Simulation summary

At the r²SCAN level, CeRhIn in P6̄2m shows a D_calc of 8.88 g/cm³.